First-principles data

| crystal | symmetry | case | functional | remark | result |
|---|---|---|---|---|---|
| hydrolysis of the W–O bond in the WO3 cluster model WO2(OH)-OWO2OH by H2O in aqueous solution | - | hydrolytic cleavage in neat water with 3 additional explicit waters | LC-ωPBE-D3(BJ)/SMD//B3LYP-D4 | this method missed its lab check; includes the metal's uptake of water; the metal may hold too few waters; forms with a further bridge, which can be much lower, were left out | relative Gibbs energy of the pre-reactive complex (25 °C, separated reactants as zero) -48.3 kJ/mol; free energy barrier to W–O bond breaking measured from the isolated reactants at 25 °C -11.4 kJ/mol; Gibbs free energy of the product complex relative to the separated reactants at 25 °C -16.2 kJ/mol |
| first transition state for cleavage of the Si–O bond in the SiO2 cluster model Si(OH)2F-OSiH3 by HF2⁻ in aqueous solution | - | no further explicit waters, etchant at 1 mol/L, associative path; at this point: Si-F forms | ωB97M-V/SMD//B3LYP-D4 | - | Wiberg bond index of the Si–O bond to the leaving group 0.72; IAO partial charge of the central Si 1.98 e; IAO charge on the leaving O -1.02 e; Wiberg bond index of the forming Si–F bond 0.17 |
| HfO2 | Pca21 | vacancy of O next to interstitial H, charge -1, at a 4-fold site of O, C1 symmetry, local vibrational mode: the 3rd highest of 3 | PBEsol at r2SCAN's lattice | - | harmonic vibrational wavenumber 961 1/cm |
| hexagonal wurtzite ZnO(0001) slab between the O-terminated (101) surfaces of two IrO2 electrodes shorted together | - | 8 cation planes thick, rutile IrO2 strained to fit the film, abrupt single-domain model | r2SCAN+rVV10 | this method missed its lab check; sensitive to spin; a band edge is near the Fermi level in r2SCAN+rVV10, so carriers may spill into the film; includes any change in the interface's bonding | change in electron barrier height on polarisation reversal (pointing away from the electrode minus towards it) 0.76 eV; λ_eff of the electrode/film interface 0.042 Å |